- Mg<sub>2</sub>Cd<sub>3</sub>SSe<sub>4</sub> in Imm2, orthorhombic: PBEsol bulk modulus B<sub>0</sub> 52 GPa
- Mg<sub>4</sub>Cd<sub>2</sub>TeSe<sub>5</sub> in P1, triclinic: SevenNet-0 (machine-learned potential) bulk modulus B<sub>0</sub> 42 GPa
- Rh<sub>2</sub>Ru in Immm, orthorhombic: r2SCAN bulk modulus B<sub>0</sub> 303 GPa
- AgAuHgSiSeTe3 in P1: PBEsol bulk modulus B<sub>0</sub> 36 GPa
- SrZnO<sub>2</sub> in P3<sub>1</sub>21, trigonal: rigid-ion Morse (force field) bulk modulus B<sub>0</sub> 87 GPa
- CaNi<sub>2</sub>PtAl<sub>2</sub> in Cmmm, orthorhombic: MACE-MPA-0 (machine-learned potential) bulk modulus B<sub>0</sub> 102 GPa
- ZnHfS2O in Cc: MACE-MPA-0 (machine-learned potential) bulk modulus B<sub>0</sub> 99 GPa
- YInSe<sub>3</sub> in P2<sub>1</sub>/m, monoclinic: PBEsol bulk modulus B<sub>0</sub> 25 GPa
- Sc<sub>2</sub>Co<sub>5</sub>IrB<sub>4</sub> in Cmmm, orthorhombic: HSE06 bulk modulus B<sub>0</sub> 247 GPa
- Ba4MgZn3Ge4 in I-42m: PBEsol bulk modulus B<sub>0</sub> 36 GPa
- BeSe in P4<sub>2</sub>/mnm, tetragonal: PET-OMAD-S (machine-learned potential) bulk modulus B<sub>0</sub> 74 GPa; vs measured: BeSe (zincblende, F-43m): bulk modulus = 92 GPa
- CaSn<sub>2</sub>As in P4/mmm, tetragonal: HSE06 bulk modulus B<sub>0</sub> 51 GPa